Simulation summary

## AgTi$_2$As$_3$O$_{12}$ (R-3c)
DFT-r2SCAN results
density: 4.01 g/cm³
energy above competing phases: -12 meV/atom
cohesive energy: 4.95 eV/atom

## AlSCl$_7$ (R3m)
r2SCAN+D4 results
density: 1.87 g/cm³
energy above competing phases: 26 meV/atom

## MnHgS$_2$ (P-4m2)
DFT-r2SCAN results
density: 5.63 g/cm³
energy above competing phases: 23 meV/atom
cohesive energy: 3.06 eV/atom

## ZnBePt$_3$Li (P3m1)
DFT-r2SCAN results
density: 14.61 g/cm³
cohesive energy: 4.64 eV/atom
states at Fermi level: 0.111 per eV per atom